Computed values

According to r²SCAN on r²SCAN+rVV10 geometries, a surface Ir atom (bonded to H and 9 Ir, and to S of the adsorbate; 0.1 Å above the adsorbate-free surface's top heavy atom; one of 2 alike) beside reacted H2S (split into S (on Ir) and 2 × H (on Ir)) on clean Ir(111) (surface coverage 0.98 nm⁻²) (remark: other products may be lower) has a net Bader charge of the iridium atom in the ground state of 0.05 e and a final-state Bader charge of Ir, including the core-hole charge of -0.10 e.
At the GGA-PBEsol level, tantalum triselenide (P2_1/m) (after r2SCAN structural relaxation, unit cell with b < a < c) (remark: without dispersion, so weakly bound layers or chains may lie too far apart) shows an average Fermi velocity of 3.01 ×10⁵ m/s.
At the HSE06+D3(BJ) level, an O vacancy near the interface of amorphous HfO2 on monolayer WS2 (6.1 Å into the amorphous HfO2 from interface 1, at a site bonded to 3 Hf) (remark: one site in one model; one charge is only metastable; this method missed its lab check) shows a vertical level above valence band of monolayer WS2 (charge 0 to +1) of 1.57 eV, a relaxation energy after the vertical transition from charge 0 to +1 of 1.16 eV and a mass-weighted distortion ΔQ (+1/0) of 7.0 amu^½ Å.
According to PBE0-D3(BJ)//ωB97X-D3(BJ), gaseous Ru(PhEt)(chd) (name: (1,3-cyclohexadiene)(ethylbenzene)ruthenium) (remark: not checked against measurements; the ion is at best metastable) has an EA_adiab of -0.53 eV and a vertical detachment energy of the anion of 0.29 eV.
At the LAK on r²SCAN geometries level, a Ga atom (bonded to 4 O; 3.61 Å from the defect) at interstitial H (charge -1; as H on metal; nearest metals In at 1.7 Å, Ga at 2.7 Å, Zn at 3.0 Å, Zn at 3.3 Å and Ga at 3.5 Å) in InGaZnO4 (amorphous, low density, 5.24 g/cm³) (remark: such values missed their lab check; a learned potential made the glass; usually not the lowest form at this charge) shows a ⁷¹Ga C_Q of -9.9 MHz.
At the HSE06 level, Cl on O's site in amorphous In-Ga oxide (In:Ga = 2:1) (at an O site originally bonded to Ga at 1.85 Å, In at 2.07 Å, In at 2.11 Å) (remark: a learned potential made the glass; not checked against measurements; one site in one model; may include the glass's own relaxation) shows a trap depth E_c − E_t (-1/+1) of -1.57 eV.
According to r²SCAN-D4//ωB97X-D3(BJ), dissociative electron ionisation of an isolated VCl2 molecule giving neutral VCl, Cl⁺ and 2 outgoing electrons (remark: not checked against measurements) has a reaction threshold energy from thermochemistry at 0 K of 17.78 eV.
At the r²SCAN on r²SCAN+rVV10 geometries level, an unsupported 12-cation-layer (011) slab cleaved from ferroelectric o-Hf0.5Zr0.5O2 (Pca21) (c-axis polarization, plane-by-plane Hf/Zr alternation, 1×2 surface supercell, 1 extra O²⁻ on the positive surface and as many missing from the negative surface per 75 Å²) (remark: not checked against measurements) shows a γ_surf (mean of both faces) of 1.64 J m-2, an energy difference E − E_m (m: bulk monoclinic P21/c phase) of 375.0 meV per cation, a total energy of the corresponding bulk phase relative to the bulk m-phase (P21/c) of 54.6 meV per cation and a vacuum level of the positively polarized surface relative to the negatively polarized surface of -0.01 eV.
According to r²SCAN with HSE06 band edges, Na at the Al position in α-aluminum oxide (R-3c) (using elemental reference phases for the atomic chemical potentials) (remark: not checked against measurements) has a formation energy with the Fermi level at midgap of 4.64 eV and a stable charge state q at midgap E_F of -2 e.
According to ωB97X-D3(BJ), the transition state of the gas-phase ligand exchange SiH2I2 + AlH3 → SiH3I + AlH2I (singlet path) has an imaginary frequency ν‡ (absolute value) of 58 cm-1, a length of the extra silicon-aluminum bond connecting the two reaction partners of 2.98 angstrom, an order of the additional silicon-aluminum bond between the two reacting species from Mayer analysis of 0.17 and a Hirshfeld charge of the first reactant fragment of 0.07 e.
At the HSE06 level, a C atom (bonded to 1 F at 1.43 Å and 3 Si at 1.89 to 1.91 Å; bonded to the added F; 0.7 Å into the 4H-SiC from the interface at the C face (000-1) of 4H-SiC) at a C dangling bond (backed by three Si) with added F (charge 0; at the interface at the C face (000-1) of 4H-SiC) in a stack of polar-face SiO2/4H-SiC interface model 3 (remark: one small model of the interface) shows a q_C (IAO, ground state) of -0.49 e.
According to RPBE on rescaled PBEsol geometries, a freestanding (100) thin film (t = 1.21 nm) of cobalt (Fm-3m) (7 monolayers) (remark: not checked against measurements) has an E − E_bulk per atom at 0 K of 0.246 eV/atom and an excess energy per unit nominal surface area at 0 K of 2.19 J m-2.
At the LDA on r²SCAN+rVV10 geometries level, an MFM capacitor at V = 0 (film: Pca21 Hf0.5Zr0.5O2 (111), both electrodes: Ru (0001)) (6 cation planes thick, ordered alloy, hcp Ru strained to fit the film, abrupt single-domain model, polarization counted from cubic fluorite, with Al in place of all the outermost cations and 1/2 O removed for each outermost cation at its top interface, polarized toward the top interface) (remark: not checked against measurements) shows an out-of-plane electric field in the film (negative when opposite to the polarization) of 0.0 MV/cm.
According to HSE06, a vacancy of N next to interstitial H in h-BN (P63/mmc) (at the measured lattice, charge -1, spin 1/2, about Cs symmetry, nucleus: B with 3 N at 1.42 to 1.43 Å, 2.39 Å from the atom with the most spin) (remark: in a test radical the isotropic part was over 25% off the all-electron value) has a boron-11 hyperfine tensor eigenvalue closest to zero of 0.87 MHz, a middle ¹¹B hyperfine tensor eigenvalue (ordered by magnitude) of 2.30 MHz, a ¹¹B principal hyperfine component A_zz (largest in magnitude) of 12.2 MHz and a core polarisation term of the ¹¹B isotropic HFCC of -6.01 MHz.
According to LAK + Boltzmann transport with a constant mean free path, MgAg2In (Fm-3m) (r2SCAN-relaxed structure) (remark: the same calculation in r2SCAN missed its lab check; the lattice has imaginary phonons at 295 K in one or more functionals) has a weak-field ordinary Hall coefficient at 295 K of 2.44 ×10⁻¹⁰ m³/C.
At the GGA-PBEsol level, the band of the N-H stretch of hydrogen-bonded NH3 bonded to Ga (the 3rd highest in wavenumber of 3 such; 3 modes per cell) on GaN(0001) with a full mixed monolayer on the first-layer Ga atoms (75% NH2, 25% NH3) (in-plane cell area of 1.0 nm²) (remark: the slab has an unscreened polarization field) shows a mean internuclear distance r of the bonds taking part in the stretch of 1.059 angstrom.
According to r²SCAN-D4//ωB97X-D3(BJ), the gas-phase oxidative addition Pt(CH3)2(cod) + Si2H6 → Pt(SiH3)2(CH3)2(cod) (cod: 1,5-cyclooctadiene) (remark: the same calculation in ωB97M-V missed its lab check on transition metals' reaction enthalpies) has a ΔH_rxn at 298 K of -28.3 kJ/mol.
At the GGA-PBEsol level, C (Fd-3m) (in tension along [221], other stresses relaxed) (remark: not checked against measurements) shows a critical engineering strain ε_c at peak tensile stress of 13.9 %.
At the transition-state theory on optB88-vdW//r²SCAN+rVV10 level, the reaction [C5H7O2]* + Zr(NMe2)4 → NMe2* + [C5H7O2]Zr(NMe2)3* (Zr(NMe2)4 = tetrakis(dimethylamido)zirconium) at a full inhibitor layer of acetylacetone (enol) (bound by Hacac → C5H7O2* + ½ H2; 3.4 per nm²), less one molecule per cell, on clean TiN(100) (10 Pa gas pressure, 1.78 nm² cell) (remark: not checked against measurements; with estimated vibrations) shows an Arrhenius activation energy E_a with the adsorbed state as initial state, T = 250 °C of 1.46 eV, a base-10 logarithm of the unimolecular rate constant from the adsorbed state in s⁻¹ at 250 °C of -6.6 and a log10 of the forward rate per site in s⁻¹ at 250 °C, ignoring the reverse reaction of -13.9.
At the PBEsol on HSE06 geometries level, the mean line of the regular Ge atoms inside the Si0.75Ge0.25 in a stack of SiO2 on (001)-oriented Si0.75Ge0.25 strained to match the silicon lattice (remark: one small model of the interface; the alloy is an ordered stand-in) shows a 1σ site-to-site variation in initial-state ΔBE(Ge 2p) of 0.03 eV.
At the HSE06 level, Mo on Si's site in diamond cubic Si (Fd-3m) (in its lowest form at each charge) shows an ε(0/-1) − E_VBM at ΔV/V = -1.5% (hydrostatic) of 1.081 eV, an ε(0/-1) − E_VBM at ΔV/V = +1.5% (hydrostatic) of 1.113 eV and an ε(0/-1) − E_VBM for the lowest-energy orientation under [110] uniaxial stress at -1% strain of 1.006 eV.
At the HSE06 on r²SCAN geometries level, an O atom (bonded to 2 In, 1 Ga and 1 Zn; 2.83 Å from the defect) at interstitial H (charge -1; as a hydroxyl; nearest metals Zn at 2.3 Å, In at 2.5 Å, In at 2.6 Å, In at 2.6 Å and In at 2.8 Å) in amorphous In-Ga-Zn-O (In:Ga:Zn = 4:1:1) (remark: such values missed their lab check; a learned potential made the glass; it may ionize in a larger cell; metals trap two of the electrons, and in HSE06 such forms are almost never as stable as charge +1) shows a nuclear quadrupole coupling constant C_Q of ¹⁷O of -2.64 MHz.
According to r²SCAN+rVV10, a Cl atom (bonded to 3 W of the surface) of the adsorbed product of the step SiH2Cl2 → SiH2Cl* + Cl* on clean W(110) (surface coverage 0.88 nm⁻²) (remark: the product may have lower forms) has a shortest Cl–W bond length to the surface of 2.50 angstrom, a longest Cl–W bond length to the surface of 2.57 angstrom and a vertical position with respect to the top non-H surface atom prior to adsorption of 1.9 angstrom.
According to rev-vdW-DF2//r²SCAN+rVV10, (cyclopentadienyl)tris(dimethylamido)hafnium adsorbed on amorphous Si3N4 bearing 4.3 fluorine atoms and 4.3 NH groups per square nanometer (A = 1.16 nm² per cell) (remark: not checked against measurements; one patch of a glass that a learned potential made; the adsorbed molecule has a nearly broken bond; the slab has a lower form) has a molecular adsorption energy, E(surface + molecule) − E(surface) − E(molecule) of -0.91 eV.